DFT-PBEsol predicts that Cu2SnSe2S in Cmc21 has a heat of formation of -0.27 eV/atom.
RPBE predicts that a (103)-oriented surface of LaNi2Ga5 in Immm, No. 71 has an adsorption energy of intact H2 (RPBE) of -0.14 eV.
DFT-r2SCAN gives a (02-21)-oriented surface of alpha-rhombohedral B a work function φ of 5.13 eV. Measurements on B (phase not stated) find a work function of 4.5 eV (photoelectric).
HSE06, as a correction to r²SCAN+rVV10 gives a (100)-oriented surface of ZnAl2O4 spinel in Fd-3m, No. 227 an ionization energy (HSE06) of 7.31 eV and an electron affinity (EA) from the HSE06 hybrid functional of 1.26 eV.
r²SCAN+rVV10 gives CsGaP in C2/m, No. 12 a total magnetic moment per atom of 0.00 μB per atom.
DFT-r2SCAN gives a (001)-oriented surface of Hf3N2 in Immm, No. 71 a γ_surf of 1.72 J m-2.
DFT-PBEsol gives AlGeO3 in P-31m (compare: mixture) a PBEsol band gap of 3.26 eV.
DFT-r2SCAN predicts that Bi2SbTe3 in P-3m1 has a heat of formation of -0.22 eV/atom.
DFT-HSE06 gives Ag3AsSe4 in I-42m, No. 121 a computed minimum vertical gap between the valence and conduction bands of 0.62 eV and a computed band gap including spin-orbit coupling of 0.53 eV.
DFT-r2SCAN gives V3Rh2 in I4/mmm, No. 139 a G of 67 GPa and a Young's modulus E of 182 GPa.
r²SCANh predicts that Cu8Ga7AlO16 in C2/m has a heat of formation of -1.64 eV/atom.
DFT-HSE06 gives CaBeO2 in I-42d, No. 122 a computed energy band gap of 6.74 eV.
DFT-r2SCAN predicts that a (11-2)-oriented surface of Ta11PdSi24 in C2, No. 5 has a γ_surf of 1.92 J m-2.
DFT-r2SCAN gives B2 YRh a ρ_calc of 7.99 g/cm^3, a decomposition energy ΔE_d (compound minus competing phases) of -81 meV atom⁻¹, a crystal binding energy relative to isolated atoms of 5.65 eV/atom and an electronic density of states at the Fermi level N(E_F) of 0.44 per eV per atom.
DFT-r2SCAN predicts that KPt3Si in P6/mmm, No. 191 has a G of 17 GPa and a Young's modulus E of 48 GPa.
DFT-r2SCAN gives Li3BiBr6 in C2, No. 5 a heat of formation of -1.37 eV/atom.
r²SCAN+rVV10 predicts that the (110) surface of HgCdTeSe in I212121 has a γ_surf of 0.34 J m-2.
the study of a defect (r²SCAN, along one configuration coordinate) gives a thallium-on-calcium substitution in CaZnOS in P63mc, No. 186 a defect emission linewidth (FWHM) at T = 300 K of 0.52 eV and a total Huang-Rhys (HR) factor of the defect centre of 17.3.
r²SCAN+U gives a (100)-oriented surface of CoAl2O4 spinel a ΔE_ads(NH3) at a metal/metalloid cation site of -1.38 eV.
DFT-r2SCAN predicts that Ta2NbSe2S4 in Cm has a ρ_calc of 6.29 g/cm^3, a decomposition energy ΔE_d (compound minus competing phases) of 10 meV atom⁻¹, a crystal binding energy relative to isolated atoms of 5.48 eV/atom and an electronic density of states at the Fermi level N(E_F) of 0.17 per eV per atom.
DFT-r2SCAN predicts that a (0001)-oriented surface of Hf5Al2C3 in R-3m, No. 166 has an adsorption energy E_ads of H at the r2SCAN level of -1.57 eV.
r²SCAN+rVV10 gives Ag4Zn3 in I4/mmm, No. 139 a heat of formation of -0.03 eV/atom.
DFT-r2SCAN gives the (10-17) surface of Ta2Cr2C3 in R-3m (remark: on (10−17), O next to Ta, H to C) a final-state energy for H2O dissociation onto adjacent sites (r2SCAN) of -0.91 eV.
DFT-HSE06 predicts that Bi2Te2O7 in C2/m has a computed energy band gap of 3.65 eV.
DFT-r2SCAN gives RbAl2Ge2 in I4/mmm a G of 17 GPa and a Young's modulus E of 44 GPa.
DFT-r2SCAN predicts that a (110)-oriented surface of ordered CuGaSe0.5S1.5 in C2, No. 5 has a γ_surf of 0.53 J m-2.
r²SCANh gives LuGa24Al7N32 in P1 a heat of formation of -0.91 eV/atom.
DFT-PBEsol predicts that V in Im-3m, No. 229 has a total magnetic moment per atom of 0.00 μB per atom.
GW (G0W0 from r²SCAN) predicts that ordered Mg0.5Hg0.25Zn0.25Se in I-42m, No. 121 (start: r²SCAN) has a computed energy band gap of 2.55 eV.
vdW-DF3-opt2 predicts that the (12-31) surface of SnTe2 in P-3m1 has a work function φ of 4.73 eV.
DFT-HSE06 gives Bi2MgSnO6 in R3, No. 146 a computed minimum vertical gap between the valence and conduction bands of 4.59 eV, a computed band gap including spin-orbit coupling of 3.97 eV, a ρ_calc of 8.10 g/cm^3 and a decomposition energy ΔE_d (compound minus competing phases) of 41 meV atom⁻¹.
r²SCANh gives LiAg7Ge4Se4S8 in P1, No. 1 a V/N of 23.2 Å3/atom.